tetragonal CaAu2Zn2 (space group I4/mmm) was studied in DFT-r2SCAN, where its density of states at the Fermi energy equals 0.32 per eV per atom.